DFT results

With PET-OMat-S (machine-learned potential), we obtain for Zr2Co2BiSb (space group P-4m2, no. 115) (1/1 SL) a shear modulus (Hill average) of 73.90 GPa, a Young's modulus (Hill average) of 182.8 GPa, a Poisson's ratio (Hill average) of 0.237, a longitudinal speed of sound in a polycrystal of 4.891 km/s, a transverse speed of sound in a polycrystal of 2.873 km/s and an elastic Debye temperature of 352.2 K. With DFT (r2SCAN), we obtain for LaBiO2Se (space group P21/m) (+3% uniaxial strain along [001], other dimensions held) a static dielectric constant of 34.6. With DFT (PBEsol), we obtain for Al3BAs3Sb (space group P3m1, no. 156) (remark: doubtful: differences from other cells or methods may come from unequal k-meshes, smearings or other settings) a lowest optical phonon at the zone centre (negative if imaginary) of 43.38 cm⁻¹. Calculations on BeCd3O4 (space group I-42m, no. 121) with DFT (PBEsol) yield a bulk modulus of 127 GPa.